single Se atom on free-standing 1L h-BN with a 5-7-7-5 Stone–Wales defect, the relaxed defect's two sides differ, and one is called the upper by HSE06-D3(BJ) on r²SCAN+rVV10 geometries (remark: r2SCAN+rVV10 missed the one such barrier measured; bonds of the sheet break open; new bonds form within the sheet; the atom heals the defect; partly strain, at r2SCAN+rVV10's lattice constant) → energy at the permeation saddle point (free-atom limit taken as zero) 0.31 eV, penetration TS energy referenced to an adatom on the defect-free sheet 0.78 eV
single Zr atom on freestanding GaSe monolayer with one Se vacancy in the top Se layer by RPBE on r²SCAN+rVV10 geometries (remark: the same calculation in r2SCAN+rVV10 missed its lab check) → ΔE$_{TS}$ for atom permeation, referenced to the gas-phase atom -2.20 eV, saddle-point energy for permeation through the sheet, relative to an adatom on the pristine sheet 2.55 eV
atomic oxygen (one atom) on freestanding 1L 1H-MoS$_2$ with one vacancy in the top S sublayer by RPBE-D3(0) on r²SCAN+rVV10 geometries (remark: r2SCAN+rVV10 missed the one such barrier measured; bonds of the sheet break open; the guest pulls one of the sheet's atoms from its place; partly strain, at r2SCAN+rVV10's lattice constant) → energy at the permeation saddle point (free-atom limit taken as zero) -0.56 eV, saddle-point energy for passage through the sheet, referenced to ½ O$_2$ 2.32 eV, penetration TS energy referenced to an adatom on the defect-free sheet 2.84 eV
one B atom on free-standing monolayer h-BN with a four-atom hole (one B and its three neighbours) by RPBE-D3(0) on r²SCAN+rVV10 geometries (remark: r2SCAN+rVV10 missed the one such barrier measured; bonds of the sheet break open; changing places with one of the sheet's atoms may be far easier; partly strain, at r2SCAN+rVV10's lattice constant) → energy at the permeation saddle point (free-atom limit taken as zero) -2.95 eV, penetration TS energy referenced to an adatom on the defect-free sheet -2.38 eV
one Cl atom on free-standing graphene with a divacancy whose 4 rim atoms are replaced by O by r²SCAN+rVV10 (remark: r2SCAN+rVV10 missed the one such barrier measured; bonds of the sheet break open) → energy at the permeation saddle point (free-atom limit taken as zero) 0.98 eV, saddle-point energy for passage through the sheet, referenced to ½ Cl$_2$ 2.27 eV, penetration TS energy referenced to an adatom on the defect-free sheet 1.87 eV
one Se atom on free-standing graphene with a divacancy rebuilt as three pentagons and three heptagons by RPBE-D3(0) on r²SCAN+rVV10 geometries (remark: r2SCAN+rVV10 missed the one such barrier measured; bonds of the sheet break open; partly strain, at r2SCAN+rVV10's lattice constant) → energy at the permeation saddle point (free-atom limit taken as zero) 3.65 eV
one Re atom on a substrate-free 1H-MoTe$_2$ single layer with an isolated Te vacancy in the upper atomic plane of Te by RPBE on r²SCAN+rVV10 geometries (remark: the same calculation in r2SCAN+rVV10 missed its lab check; the top is a crossing of two electronic states) → ΔE$_{TS}$ for atom permeation, referenced to the gas-phase atom -0.61 eV, saddle-point energy for permeation through the sheet, relative to an adatom on the pristine sheet 0.13 eV
Ca/1T-SnS$_2$ monolayer with one upper-face S monovacancy (one Ca atom, no substrate) by rev-vdW-DF2 on r²SCAN+rVV10 geometries (remark: the same calculation in r2SCAN+rVV10 missed its lab check) → ΔE$_{TS}$ for atom permeation, referenced to the gas-phase atom -3.05 eV, saddle-point energy for permeation through the sheet, relative to an adatom on the pristine sheet 0.85 eV